Computed values

Q: What does PBEsol ΔSCF on r2SCAN+rVV10 geometries give for a surface Pt atom (bonded to 9 Pt, and to O of the adsorbate; 0.1 Å above the adsorbate-free surface's top heavy atom) beside intact adsorbed HCOOH on bare Pt(111) (coverage 0.94 per nm²)?
A: The Pt 4f7/2 core-level binding energy (CLBE, Fermi-level reference, aligned to one measured peak) is 71.03 eV and the Pt 4f7/2 CLS relative to the substrate component is -0.03 eV.

Q: What does r2SCAN ΔSCF on r2SCAN+rVV10 geometries give for a Pt atom (in a molecule with no bond to the surface; bonded to 8 C) of intact adsorbed Pt(MeCp)Me3 on clean (110)-oriented NiAl surface (1.08 nm⁻² coverage) (remark: its lab check passed, but had no case like this; its calibration, in a metal, may not carry over; a charge-transfer final state, so the main line may lie higher; less sure for a transition metal in a compound)?
A: The Pt 4f7/2 core-level binding energy (CLBE, Fermi-level reference, aligned to one measured peak) is 73.52 eV.